Calculated properties

crystal & space group & system & theory & remark & heat of formation [eV/atom] & expt. \\
\hline
Ge$_2$Si$_5$C$_5$ & Cm & - & DFT-PBE & - & 0.58 & - \\
Sc$_2$GaN$_3$ & Pm & - & DFT-PBE & doubtful: it includes the strain energy of another functional's geometry & -1.18 & - \\
Bi2VAsO8 & I-4 & - & DFT-PBE & - & -1.60 & - \\
willemite-II trisilicon tetranitride & I$\bar{4}$3d & - & PBE+D3(BJ) & doubtful: it includes the strain energy of another functional's geometry & -1.19 & Si3N4 (β, P63): formation enthalpy -827.8 kJ/mol \\
GaAl$_3$Sb$_4$ & I2$_1$2$_1$2$_1$ & - & DFT (LDA) & - & -0.13 & - \\
Ga2B3P5 & Imm2 & - & MACE-MPA-0 (machine-learned potential) & - & -0.19 & - \\
ZrNb$_2$MoN$_4$ & P3m1 & - & rSCAN & doubtful: it includes the strain energy of another functional's geometry & -1.03 & - \\
Ni2Ga & Cmmm & - & MACE-MPA-0 (machine-learned potential) & - & -0.14 & - \\
VS2 & P-3m1 & - & r²SCAN+rVV10 & doubtful: it includes the strain energy of another functional's geometry & -1.05 & - \\
Zn$_2$SSe & P3m1 & - & DFT-PBEsol & - & -0.74 & - \\
Ga$_4$BiAs$_2$Sb & Pmm2 & - & vdW-DF & - & -0.20 & - \\
Al$_3$AsSb$_2$ & P3m1 & - & DFT-PBE & - & -0.26 & - \\
BN & P63/mmc & started as NiAs type & PET-OMat-S (machine-learned potential) & doubtful: it includes the strain energy of another functional's geometry & 0.54 & BN (phase not stated): formation enthalpy -60.1 kcal/mol (298 K, mean of calorimetric and equilibrium measurements) \\
ZrNb$_2$C$_3$ & P$\bar{3}$m1 & - & DFT-PBEsol & - & -0.76 & - \\
Pt$_3$NiGeSi$_3$ & Pm & - & DFT (r2SCAN) & doubtful: it includes the strain energy of another functional's geometry & -0.59 & - \\
Pb$_3$HfTi$_2$O$_9$ & P$\bar{3}$m1 & - & DFT (r2SCAN) & - & -2.65 & - \\
NiSnSb$_2$ & R3m & - & DFT (LDA) & - & 0.21 & - \\
Rb2SnI6 & Fm-3m & - & DFT-PBE & - & -1.01 & - \\
tetragonal iron disilicide & - & - & DFT-PBE & - & -0.39 & formation enthalpy -77.8 kJ/mol (tetragonal) \\
MgAu$_2$PbSn$_2$ & R3m & - & MACE-MPA-0 (machine-learned potential) & - & -0.26 & - \\
Sn$_2$SbI & P4/mmm & - & PET-MAD-S 1.6 (machine-learned potential) & - & 0.01 & - \\
ZrTiGe$_2$ & Pmma & - & SCAN & doubtful: it includes the strain energy of another functional's geometry & -0.59 & - \\
ScNbVMo & Pm & - & vdW-DF-cx & doubtful: it includes the strain energy of another functional's geometry & 0.14 & - \\
LiErTa & P63/mmc & - & PET-OMat-S (machine-learned potential) & - & 0.43 & - \\
HfZrAs3Se & P4mm & - & PET-OMat-S (machine-learned potential) & - & -0.89 & - \\
Zr$_3$Ti$_2$Si$_3$ & P6$_3$/mcm & - & r²SCAN+rVV10 & doubtful: it includes the strain energy of another functional's geometry & -0.92 & - \\
CsCaBr$_2$I & Pmma & - & MACE-MPA-0 (machine-learned potential) & - & -2.02 & - \\
Mg$_2$PdZn & P4/mmm & - & PET-OMat-S (machine-learned potential) & - & -0.43 & - \\
MgZn$_4$S$_5$ & R3m & - & DFT (r2SCAN) & doubtful: it includes the strain energy of another functional's geometry & -1.10 & - \\
alpha-Ti$_3$C$_2$Si & - & - & DFT (LDA) & doubtful: it includes the strain energy of another functional's geometry & -0.94 & - \\
Ni$_5$Au$_7$AgSb$_3$ & Amm2 & - & r²SCAN+rVV10 & doubtful: it includes the strain energy of another functional's geometry & 0.15 & - \\
MgCdSSe & R3m & - & DFT-PBEsol & - & -0.92 & - \\